According to HSE06, polar orthorhombic Hf0.5Zr0.5O2 (space group 29) with cation-site Er at 12.5% and compensating O vacancies on 3.12% of the O sublattice (stress-free, one quasi-random Hf14Zr14Er4O62 cell) (remark: not checked against measurements; 4f levels left out) has a calculated band gap (counting any defect levels) of 5.36 eV.